{"compound": "Sr2ZnS2F2", "space_group": "P-4m2", "method": "HSE06", "calculated Eg^dir [eV]": 3.735}
{"compound": "RhAsSe", "space_group": "P213", "system": "+0.75% biaxial strain in the (111) plane", "method": "HLE17", "calculated Eg^dir [eV]": 1.235}
{"compound": "GaCl2I", "space_group": "P-1", "system": "under 0.5 GPa", "method": "HSE06+D3", "calculated Eg^dir [eV]": 4.457}
{"compound": "CsRbS", "space_group": "P42/mmc", "method": "evGW0@r2SCAN", "calculated Eg^dir [eV]": 3.635}
{"compound": "ZnSnP2", "space_group": "P-4m2", "method": "HSE06", "calculated Eg^dir [eV]": 1.406, "observed": "ZnSnP2 (I-42d): band gap 1.45 eV (298 K)"}
{"compound": "LaPbO2Br", "space_group": "I4mm", "method": "PBEsol", "calculated Eg^dir [eV]": 3.084}
{"compound": "Zn2GaPN4", "space_group": "I-4", "system": "+3% biaxial strain in the (001) plane", "method": "M06-SX", "calculated Eg^dir [eV]": 4.589}
{"compound": "SrCaSn2TeS3", "space_group": "Pm", "method": "LDA", "calculated Eg^dir [eV]": 0.923}
{"compound": "K2HgSe2", "space_group": "I4/mmm", "method": "evGW@r2SCAN", "calculated Eg^dir [eV]": 4.132}
{"compound": "Ge2AlTaO6", "space_group": "Pmm2", "method": "AM05", "calculated Eg^dir [eV]": 2.332}
{"compound": "PdSe2Br6", "space_group": "P-1", "system": "under 4 GPa", "method": "optB88-vdW", "calculated Eg^dir [eV]": 0.982}
{"compound": "Ag4S3O3", "space_group": "P1", "method": "LDA", "remark": "doubtful: the gap is so narrow that the bands may be crossed or inverted", "calculated Eg^dir [eV]": 0.122}
{"compound": "PbSi3O8", "space_group": "P2/m", "method": "HSE06", "calculated Eg^dir [eV]": 2.873}
{"compound": "NaCaAt3", "space_group": "P63/mmc", "system": "under 2 GPa", "method": "WC", "calculated Eg^dir [eV]": 1.478}
{"compound": "Cs2Al2As2S", "space_group": "C2/m", "system": "under 4 GPa", "method": "B3LYP", "calculated Eg^dir [eV]": 3.005}
{"compound": "ordered Sn0.5Ge0.5S2", "space_group": "I-4", "system": "biaxial ε∥ = +4.5%, (100) plane", "method": "HSE06", "calculated Eg^dir [eV]": 3.256}